Q: What does r²SCAN give for an In atom (bonded to 5 O at 2.08 to 2.22 Å) in underdense amorphous InGaZnO$_{4}$ of density 4.75 g/cm³ (quenched sample no. 4, free of defects) (remark: such values missed their lab check, which had only other elements; a learned potential made the glass)?
A: The quadrupole coupling C_Q of ¹¹⁵In is -268 MHz and the field-gradient asymmetry η is 0.41.